DFT results

Crystal  Space group  Case  Method  Result
Rb2SiAsP  Ima2  with the lattice vectors of K2SiAsP  HSE06  average nearest-neighbor distance ⟨dNN⟩ 2.728 Å; average distance from the Rb site to its 10 nearest neighbors 3.527 Å
RbKBa2Sb2  P-6m2  -  HSE06  calculated min. direct gap 1.037 eV